Computed values

formula & case & method & remark & result \\
\hline
gaseous Ti(NMe2)3(O2CH) & name: tris(dimethylamido)(formato)titanium & binary-encounter-Bethe (BEB) theory on G0W0 levels//ωB97X-D3(BJ) & not checked against measurements & total electron impact ionisation cross-section at 10 eV 0.806 Å²; total electron impact ionisation cross-section at 12 eV 2.11 Å²; total electron impact ionisation cross-section at 15 eV 5.34 Å²; total electron impact ionisation cross-section at 20 eV 12.9 Å²; total electron impact ionisation cross-section at 30 eV 24.0 Å²; total electron impact ionisation cross-section at 50 eV 33.4 Å² \\
gaseous S(OiPr)2 & name: diisopropoxosulfur & binary-encounter-Bethe (BEB) theory on Hartree-Fock orbitals with an ωB97M-V threshold & not checked against measurements & total electron impact ionisation cross-section at 10 eV 0.345 Å²; total electron impact ionisation cross-section at 12 eV 0.750 Å²; total electron impact ionisation cross-section at 15 eV 2.10 Å²; total electron impact ionisation cross-section at 20 eV 6.45 Å²; total electron impact ionisation cross-section at 30 eV 13.5 Å²; total electron impact ionisation cross-section at 50 eV 19.8 Å² \\
gaseous CClI & name: chloroiodomethylene & binary-encounter-Bethe (BEB) theory on G0W0 levels//ωB97X-D3(BJ) & not checked against measurements & total electron impact ionisation cross-section at 10 eV 0.0960 Å²; total electron impact ionisation cross-section at 12 eV 0.904 Å²; total electron impact ionisation cross-section at 15 eV 2.46 Å²; total electron impact ionisation cross-section at 20 eV 5.09 Å²; total electron impact ionisation cross-section at 30 eV 8.36 Å²; total electron impact ionisation cross-section at 50 eV 10.5 Å² \\
gaseous LaH(NHMe)2 & name: hydridobis(methylamido)lanthanum & binary-encounter-Bethe (BEB) theory on G0W0 levels//ωB97X-D3(BJ) & not checked against measurements & total electron impact ionisation cross-section at 10 eV 1.21 Å²; total electron impact ionisation cross-section at 12 eV 2.82 Å²; total electron impact ionisation cross-section at 15 eV 5.22 Å²; total electron impact ionisation cross-section at 20 eV 9.28 Å²; total electron impact ionisation cross-section at 30 eV 14.5 Å²; total electron impact ionisation cross-section at 50 eV 18.6 Å² \\
gaseous Se(NEtMe)(OH) & name: (ethylmethylamido)(hydroxo)selenium & binary-encounter-Bethe (BEB) theory on G0W0 levels//ωB97X-D3(BJ) & not checked against measurements & total electron impact ionisation cross-section at 10 eV 0.389 Å²; total electron impact ionisation cross-section at 12 eV 1.15 Å²; total electron impact ionisation cross-section at 15 eV 2.87 Å²; total electron impact ionisation cross-section at 20 eV 6.66 Å²; total electron impact ionisation cross-section at 30 eV 12.2 Å²; total electron impact ionisation cross-section at 50 eV 16.7 Å² \\
gaseous Si(allyl)Me3 & name: (allyl)trimethylsilane & binary-encounter-Bethe (BEB) theory on G0W0 levels//ωB97X-D3(BJ) & not checked against measurements & total electron impact ionisation cross-section at 10 eV 0.145 Å²; total electron impact ionisation cross-section at 12 eV 0.805 Å²; total electron impact ionisation cross-section at 15 eV 2.95 Å²; total electron impact ionisation cross-section at 20 eV 8.04 Å²; total electron impact ionisation cross-section at 30 eV 15.2 Å²; total electron impact ionisation cross-section at 50 eV 20.6 Å² \\
gaseous Y(SH)3 & name: tris(sulfanyl)yttrium & binary-encounter-Bethe (BEB) theory on G0W0 levels//ωB97X-D3(BJ) & not checked against measurements & total electron impact ionisation cross-section at 10 eV 0.0243 Å²; total electron impact ionisation cross-section at 12 eV 1.80 Å²; total electron impact ionisation cross-section at 15 eV 4.88 Å²; total electron impact ionisation cross-section at 20 eV 9.31 Å²; total electron impact ionisation cross-section at 30 eV 14.5 Å²; total electron impact ionisation cross-section at 50 eV 17.7 Å² \\
gaseous WO2(NEt2)2 & name: bis(diethylamido)dioxotungsten & binary-encounter-Bethe (BEB) theory on G0W0 levels//ωB97X-D3(BJ) & not checked against measurements & total electron impact ionisation cross-section at 10 eV 0.299 Å²; total electron impact ionisation cross-section at 12 eV 1.10 Å²; total electron impact ionisation cross-section at 15 eV 4.35 Å²; total electron impact ionisation cross-section at 20 eV 12.2 Å²; total electron impact ionisation cross-section at 30 eV 23.7 Å²; total electron impact ionisation cross-section at 50 eV 33.5 Å² \\
gaseous Se(OEt)2 & name: diethoxoselenium & binary-encounter-Bethe (BEB) theory on G0W0 levels//ωB97X-D3(BJ) & not checked against measurements & total electron impact ionisation cross-section at 10 eV 0.299 Å²; total electron impact ionisation cross-section at 12 eV 0.914 Å²; total electron impact ionisation cross-section at 15 eV 2.70 Å²; total electron impact ionisation cross-section at 20 eV 6.81 Å²; total electron impact ionisation cross-section at 30 eV 13.0 Å²; total electron impact ionisation cross-section at 50 eV 18.2 Å² \\
gaseous Ni(C2Me2)(CO)3 & name: (2-butyne)tricarbonylnickel & binary-encounter-Bethe (BEB) theory on Hartree-Fock orbitals with an ωB97M-V threshold & not checked against measurements; its ionization threshold is unsure & total electron impact ionisation cross-section at 10 eV 0.326 Å² \\
gaseous GeMe3(dmp) & name: (3-dimethylaminopropyl)trimethylgermane & binary-encounter-Bethe (BEB) theory on Hartree-Fock orbitals with an ωB97M-V threshold & not checked against measurements & total electron impact ionisation cross-section at 10 eV 0.314 Å²; total electron impact ionisation cross-section at 12 eV 1.12 Å²; total electron impact ionisation cross-section at 15 eV 3.28 Å²; total electron impact ionisation cross-section at 20 eV 9.47 Å²; total electron impact ionisation cross-section at 30 eV 18.6 Å²; total electron impact ionisation cross-section at 50 eV 26.2 Å² \\
gaseous SeF2 & name: selenium difluoride & binary-encounter-Bethe (BEB) theory on G0W0 levels//ωB97X-D3(BJ) & not checked against measurements & total electron impact ionisation cross-section at 10 eV 0.00444 Å²; total electron impact ionisation cross-section at 12 eV 0.263 Å²; total electron impact ionisation cross-section at 15 eV 0.626 Å²; total electron impact ionisation cross-section at 20 eV 1.63 Å²; total electron impact ionisation cross-section at 30 eV 3.44 Å²; total electron impact ionisation cross-section at 50 eV 5.20 Å² \\
gaseous LaH(OEt)2 & name: diethoxohydridolanthanum & binary-encounter-Bethe (BEB) theory on Hartree-Fock orbitals with an ωB97M-V threshold & not checked against measurements & total electron impact ionisation cross-section at 10 eV 0.546 Å²; total electron impact ionisation cross-section at 12 eV 1.42 Å²; total electron impact ionisation cross-section at 15 eV 3.35 Å²; total electron impact ionisation cross-section at 20 eV 7.45 Å²; total electron impact ionisation cross-section at 30 eV 13.3 Å²; total electron impact ionisation cross-section at 50 eV 18.5 Å² \\
gaseous GeMe3(CH2Ph) & name: (benzyl)trimethylgermane & binary-encounter-Bethe (BEB) theory on G0W0 levels//ωB97X-D3(BJ) & not checked against measurements & total electron impact ionisation cross-section at 10 eV 0.508 Å²; total electron impact ionisation cross-section at 12 eV 1.83 Å²; total electron impact ionisation cross-section at 15 eV 5.16 Å²; total electron impact ionisation cross-section at 20 eV 12.2 Å²; total electron impact ionisation cross-section at 30 eV 22.1 Å²; total electron impact ionisation cross-section at 50 eV 29.6 Å² \\
gaseous BI & name: boron monoiodide & binary-encounter-Bethe (BEB) theory on G0W0 levels//ωB97X-D3(BJ) & not checked against measurements & total electron impact ionisation cross-section at 10 eV 0.0715 Å²; total electron impact ionisation cross-section at 12 eV 0.723 Å²; total electron impact ionisation cross-section at 15 eV 2.13 Å²; total electron impact ionisation cross-section at 20 eV 4.10 Å²; total electron impact ionisation cross-section at 30 eV 6.30 Å²; total electron impact ionisation cross-section at 50 eV 7.48 Å² \\
gaseous thd & name: the neutral radical of the 2,2,6,6-tetramethyl-3,5-heptanedionato ligand & binary-encounter-Bethe (BEB) theory on G0W0 levels//ωB97X-D3(BJ) & not checked against measurements & total electron impact ionisation cross-section at 10 eV 0.0494 Å²; total electron impact ionisation cross-section at 12 eV 0.543 Å²; total electron impact ionisation cross-section at 15 eV 3.07 Å²; total electron impact ionisation cross-section at 20 eV 9.93 Å²; total electron impact ionisation cross-section at 30 eV 20.5 Å²; total electron impact ionisation cross-section at 50 eV 29.5 Å² \\
gaseous SnMe2(CF3) & name: dimethyl(trifluoromethyl)tin & binary-encounter-Bethe (BEB) theory on G0W0 levels//ωB97X-D3(BJ) & not checked against measurements & total electron impact ionisation cross-section at 10 eV 0.211 Å²; total electron impact ionisation cross-section at 12 eV 0.712 Å²; total electron impact ionisation cross-section at 15 eV 1.74 Å²; total electron impact ionisation cross-section at 20 eV 4.76 Å²; total electron impact ionisation cross-section at 30 eV 9.58 Å²; total electron impact ionisation cross-section at 50 eV 13.8 Å² \\
gaseous Cu(O2CH) & name: (formato)copper & binary-encounter-Bethe (BEB) theory on G0W0 levels//ωB97X-D3(BJ) & not checked against measurements & total electron impact ionisation cross-section at 10 eV 0.0266 Å²; total electron impact ionisation cross-section at 12 eV 0.336 Å²; total electron impact ionisation cross-section at 15 eV 1.14 Å²; total electron impact ionisation cross-section at 20 eV 2.72 Å²; total electron impact ionisation cross-section at 30 eV 5.20 Å²; total electron impact ionisation cross-section at 50 eV 7.75 Å² \\
gaseous SiMe(OEt) & name: ethoxo(methyl)silicon & binary-encounter-Bethe (BEB) theory on G0W0 levels//ωB97X-D3(BJ) & not checked against measurements & total electron impact ionisation cross-section at 10 eV 0.375 Å²; total electron impact ionisation cross-section at 12 eV 0.913 Å²; total electron impact ionisation cross-section at 15 eV 2.33 Å²; total electron impact ionisation cross-section at 20 eV 5.57 Å²; total electron impact ionisation cross-section at 30 eV 10.2 Å²; total electron impact ionisation cross-section at 50 eV 13.7 Å² \\
gaseous CH2=C=O & name: ketene & binary-encounter-Bethe (BEB) theory on G0W0 levels//ωB97X-D3(BJ) & not checked against measurements & total electron impact ionisation cross-section at 10 eV 0.0240 Å²; total electron impact ionisation cross-section at 12 eV 0.269 Å²; total electron impact ionisation cross-section at 15 eV 0.625 Å²; total electron impact ionisation cross-section at 20 eV 1.63 Å²; total electron impact ionisation cross-section at 30 eV 3.45 Å²; total electron impact ionisation cross-section at 50 eV 5.14 Å² \\
gaseous TiH2F & name: fluorodihydridotitanium & binary-encounter-Bethe (BEB) theory on G0W0 levels//ωB97X-D3(BJ) & not checked against measurements; an electronic state is unsure & total electron impact ionisation cross-section at 10 eV 0.0287 Å²; total electron impact ionisation cross-section at 12 eV 0.260 Å²; total electron impact ionisation cross-section at 15 eV 0.993 Å²; total electron impact ionisation cross-section at 20 eV 2.32 Å²; total electron impact ionisation cross-section at 30 eV 4.03 Å²; total electron impact ionisation cross-section at 50 eV 5.38 Å² \\
gaseous Ru(C2Me2)(CO)4 & name: (2-butyne)tetracarbonylruthenium & binary-encounter-Bethe (BEB) theory on G0W0 levels//ωB97X-D3(BJ) & not checked against measurements & total electron impact ionisation cross-section at 10 eV 0.825 Å²; total electron impact ionisation cross-section at 12 eV 2.20 Å²; total electron impact ionisation cross-section at 15 eV 4.28 Å²; total electron impact ionisation cross-section at 20 eV 9.95 Å²; total electron impact ionisation cross-section at 30 eV 18.9 Å²; total electron impact ionisation cross-section at 50 eV 26.5 Å² \\
gaseous Mo(NtBu)Br2 & name: dibromo(tert-butylimido)molybdenum & binary-encounter-Bethe (BEB) theory on G0W0 levels//ωB97X-D3(BJ) & not checked against measurements & total electron impact ionisation cross-section at 10 eV 0.249 Å²; total electron impact ionisation cross-section at 12 eV 1.65 Å²; total electron impact ionisation cross-section at 15 eV 5.33 Å²; total electron impact ionisation cross-section at 20 eV 11.8 Å²; total electron impact ionisation cross-section at 30 eV 20.2 Å²; total electron impact ionisation cross-section at 50 eV 26.4 Å² \\
gaseous Se(CF3)Cl & name: chloro(trifluoromethyl)selenium & binary-encounter-Bethe (BEB) theory on G0W0 levels//ωB97X-D3(BJ) & not checked against measurements & total electron impact ionisation cross-section at 10 eV 0.0146 Å²; total electron impact ionisation cross-section at 12 eV 0.352 Å²; total electron impact ionisation cross-section at 15 eV 1.29 Å²; total electron impact ionisation cross-section at 20 eV 3.45 Å²; total electron impact ionisation cross-section at 30 eV 7.10 Å²; total electron impact ionisation cross-section at 50 eV 10.6 Å² \\